Computed values

* wurtzite GaN (P63mc), Be on Ga's site next to Mn on Ga's site, charge +1, spin 1, about Cs symmetry, nucleus: Be with 3 N at 1.73 Å, part of the defect, 3.43 Å from the atom with the most spin: hybrid DFT (HSE06) isotropic ⁹Be hyperfine coupling a -0.26 MHz, axial ⁹Be hyperfine coupling b (A∥ = a + 2b) -0.29 MHz, quadrupole coupling eQVzz/h of ⁹Be 1.85 MHz, field-gradient asymmetry η 0.00, net spin on the atom (in its Voronoi cell) 0.006 electrons, net p spin on the atom (in its PAW sphere) 0.002 electrons